Simulation summary

CuCl2(001), reaction Cu(CH3COO)* + Cl* → Cu vacancy + CuCl(CH3COO)(g) at a top Cu atom (originally bonded to 4 Cl), 1.67 nm² cell; rev-vdW-DF2//r2SCAN+rVV10 (remark: not checked against measurements; a lower magnetic state may exist; its electronic state is in doubt); etch product desorption energy 2.28 eV
ZnF2(110), reaction Zn(tfac)2* → Zn vacancy + Zn(tfac)2(g) (tfac = trifluoroacetylacetonate) at a top Zn atom (originally bonded to 5 F), 1.65 nm² cell; r2SCAN+rVV10 (remark: not checked against measurements; a state may be metastable); etch product desorption energy 3.09 eV
F-terminated bixbyite Y2O3(111) (3.1 F nm⁻²), reaction YI* + 2 F* → Y vacancy + YF2I(g) at a top Y atom (originally bonded to 3 O and 3 F), in-plane supercell area: 1.94 nm2; rev-vdW-DF2//r2SCAN+rVV10 (remark: not checked against measurements; a state may be metastable); etch product desorption energy 7.82 eV
unpassivated Cr2O3(01-12) surface, reaction Cr(CH3COO)3* + 3 H* (on O) → Cr vacancy holding 3 H + Cr(CH3COO)3(g) at a top Cr atom (originally bonded to 5 O), in-plane supercell area: 1.32 nm2; HSE06-D3(BJ)//r2SCAN+rVV10 (remark: not checked against measurements; a state may be metastable; the last uptake includes an O atom's return to its site); etch product desorption energy 5.99 eV
α-PdCl2(110), reaction Pd(C2H5)* + Cl* → Pd vacancy + PdCl(C2H5)(g) at a top Pd atom (originally bonded to 4 Cl), 1.55 nm² cell; r2SCAN+rVV10 (remark: not checked against measurements); etch product desorption energy 3.58 eV
SnF4(001), reaction Sn(PEt3)* + 4 F* → Sn vacancy + SnF4(PEt3)(g) at a top Sn atom (originally bonded to 6 F), in-plane supercell area: 1.65 nm2; ωB97M-V//r2SCAN+rVV10 (remark: not checked against measurements; a state may be metastable); etch product desorption energy 5.42 eV
ScF3(100) slab at its fivefold-coordinated site, reaction Sc(NH2)2* + F* → Sc vacancy + ScF(NH2)2(g) at a top Sc atom (originally bonded to 5 F), in-plane supercell area: 1.62 nm2; r2SCAN+rVV10 (remark: not checked against measurements; includes a rearrangement of the surface; the vacancy's form may be peculiar to r2SCAN+rVV10); etch product desorption energy 5.83 eV
HfF4(100) with a single HfF4 unit added, reaction HfBr4* → HfBr4(g) at the added Hf atom (originally bonded to 6 F), in-plane supercell area: 1.52 nm2; r2SCAN+rVV10 (remark: not checked against measurements; a state may be metastable); etch product desorption energy 1.46 eV
6-coordinate surface site on α-AlF3(01-12), reaction Al(NH2)2* + F* → Al vacancy + AlF(NH2)2(g) at a top Al atom (originally bonded to 6 F), in-plane supercell area: 1.92 nm2; rev-vdW-DF2//r2SCAN+rVV10 (remark: not checked against measurements); etch product desorption energy 5.72 eV
amorphous ZrF4, reaction Zr(NH3)2* + 4 F* → Zr vacancy + ZrF4(NH3)2(g) at a top Zr atom (originally bonded to 6 F), in-plane supercell area: 1.39 nm2; r2SCAN+rVV10 (remark: not checked against measurements; one site of one small amorphous model); etch product desorption energy 3.95 eV
CoF2(110), reaction Co(CH3)2* → Co vacancy + Co(CH3)2(g) at a top Co atom (originally bonded to 5 F), in-plane supercell area: 1.25 nm2; HSE06-D3(BJ)//r2SCAN+rVV10 (remark: not checked against measurements); etch product desorption energy 2.17 eV
(111)-oriented β-PbF2 surface, reaction Pb(TMEDA)* + 2 F* → Pb vacancy + PbF2(TMEDA)(g) (TMEDA = tetramethylethylenediamine) at a top Pb atom (originally bonded to 7 F), in-plane supercell area: 1.35 nm2; rev-vdW-DF2//r2SCAN+rVV10 (remark: not checked against measurements; the vacancy's form may be peculiar to r2SCAN+rVV10); etch product desorption energy 2.98 eV
bare α-Al2O3(0001), reaction Al(OCH3)3* + 3 H* (on O) → Al vacancy holding 3 H + Al(OCH3)3(g) at a top Al atom (originally bonded to 3 O), 1.37 nm² cell; RPBE//r2SCAN+rVV10 (remark: not checked against measurements); etch product desorption energy 5.13 eV
fluorinated rutile SnO2(110) (9.3 F/nm²), reaction Sn(C2H5)3* + F* → Sn vacancy + SnF(C2H5)3(g) at a top Sn atom (originally bonded to 5 O and 1 F), in-plane supercell area: 1.29 nm2; HSE06-D3(BJ)//r2SCAN+rVV10 (remark: not checked against measurements; a state may be metastable; sensitive to the slab's thickness); etch product desorption energy 2.53 eV
surface-fluorinated monoclinic HfO2(-111) (F coverage: 18.3 atoms/nm²), reaction Hf(OiPr)2* + 2 F* → Hf vacancy + HfF2(OiPr)2(g) at a top Hf atom (originally bonded to 6 F; already out on the surface, 6.3 Å from its lattice site), restructured surface, 1.31 nm² supercell; r2SCAN+rVV10 (remark: not checked against measurements; includes a rearrangement of the surface; the surface has many rebuilt forms, and lower ones may exist; the surface is metastable, as it has a lower form); etch product desorption energy 3.42 eV
Sc2O3 (bixbyite), (111) surface, no adsorbates, reaction Sc(CF3COO)3* + 3 H* (on O) → Sc vacancy holding 3 H + Sc(CF3COO)3(g) at a top Sc atom (originally bonded to 5 O), in-plane supercell area: 1.67 nm2; rev-vdW-DF2//r2SCAN+rVV10 (remark: not checked against measurements; a state may be metastable); etch product desorption energy 5.16 eV
bare MgO(100), reaction MgCl2(N2H4)* + 2 H* (on O) → Mg vacancy holding 2 H + MgCl2(N2H4)(g) at a top Mg atom (originally bonded to 5 O), 1.41 nm² cell; rev-vdW-DF2//r2SCAN+rVV10 (remark: not checked against measurements; a state may be metastable); etch product desorption energy 2.78 eV
BaF2(111), reaction BaH* + F* → Ba vacancy + BaHF(g) at a top Ba atom (originally bonded to 7 F), in-plane supercell area: 1.48 nm2; r2SCAN+rVV10 (remark: not checked against measurements); etch product desorption energy 5.87 eV
NiF2(110), reaction NiH2* → Ni vacancy + NiH2(g) at a top Ni atom (originally bonded to 5 F), in-plane supercell area: 1.20 nm2; ωB97M-V//r2SCAN+rVV10 (remark: not checked against measurements; another spin state is close in energy); etch product desorption energy 4.82 eV
LaCl3(10-10), reaction La(CF3COO)2* + Cl* → La vacancy + LaCl(CF3COO)2(g) at a top La atom (originally bonded to 8 Cl), 1.96 nm² cell; ωB97M-V//r2SCAN+rVV10 (remark: not checked against measurements); etch product desorption energy 5.57 eV
MnCl2(10-14), reaction Mn(acnac)2* → Mn vacancy + Mn(acnac)2(g) (acnac = 4-iminopent-2-en-2-olate) at a top Mn atom (originally bonded to 5 Cl), in-plane supercell area: 1.58 nm2; rev-vdW-DF2//r2SCAN+rVV10 (remark: not checked against measurements; a structure isn't fully relaxed; another spin state is close in energy); etch product desorption energy 1.39 eV
chlorinated (-111) facet of m-HfO2 carrying 9.2 Cl per square nanometre, reaction Hf(tfac)3* + Cl* → Hf vacancy + HfCl(tfac)3(g) (tfac = trifluoroacetylacetonate) at a top Hf atom (originally bonded to 4 O and 3 Cl), in-plane supercell area: 1.31 nm2; ωB97M-V//r2SCAN+rVV10 (remark: not checked against measurements; crowded by its periodic images; includes the strain of a crowded layer; may include a rearrangement of the surface); etch product desorption energy 2.43 eV
GaF3(01-12) with a single GaF3 unit added, reaction GaI3* → GaI3(g) at the added Ga atom (originally bonded to 6 F), in-plane supercell area: 2.01 nm2; RPBE//r2SCAN+rVV10 (remark: not checked against measurements; a state may be metastable); etch product desorption energy 0.19 eV
LiF(100), reaction Li(OH)* → Li vacancy + Li(OH)(g) at a top Li atom (originally bonded to 5 F), in-plane supercell area: 1.18 nm2; ωB97M-V//r2SCAN+rVV10 (remark: not checked against measurements); etch product desorption energy 3.85 eV